First-principles data

At the PET-OMat-S (machine-learned potential) level, PtCu3Al6 (P3m1, #156) shows a stiffness matrix element C44 of 47.33 GPa, a Poisson's ratio ν_H in the Hill approximation of 0.295, a speed of sound (longitudinal, polycrystalline) of 5.483 km/s, a polycrystalline shear wave velocity of 2.954 km/s and an elastic-constant Debye temperature T_D of 395.4 K.
At the r²SCAN+rVV10 level, Ge4S3Se (Pmm2, #25) shows a m_e* of 0.27 m0.
According to r²SCAN-L, Te (P3_121, #152) has a computed E_g (direct) of 0.586 eV. When it is measured, the band gap is 0.33 eV (0 K).
According to GGA-PBEsol, CrCo8 (I4/mmm, #139) (remark: doubtful) has an average volume per atom of 10.4 A^3/atom.